Calculated properties

monoclinic Sn2Zn3SSe4 (Cm) | r²SCAN | mass per unit volume 5.801 g/cc | mean nearest-neighbour distance 2.543 angstrom | length of lattice vector a 12.05 angstrom | b lattice parameter 5.776 angstrom | cell parameter along the c axis 8.654 angstrom | ∠(a, c) of the conventional cell 132.0 °